First-principles data

According to hybrid DFT (HSE06), ScMn2In4 (No. 139) has a total magnetic moment per atom of 1.18 μB per atom.
According to DFT (PBEsol), TaNbPd (No. 129) has a spectral reflectance at 589 nm of 58.90 %, a refractive index n (λ = 589 nm) of 3.842, an absorption index k at 589 nm of 3.735, a refractive index n (λ = 193 nm) of 1.152 and an absorption index k at 193 nm of 2.736.
At the PBEsol+DMFT level, CaVCrB6 (No. 44) shows a maximum PM-phase persistent d-shell moment of 0.255 μ_B, a max. instantaneous d moment of 1.889 μ_B and a QP mass enhancement of 1.185.
According to HSE06+D3, C6H10Cl4N4Sn (No. 2) has a computed bandgap of 2.52 eV.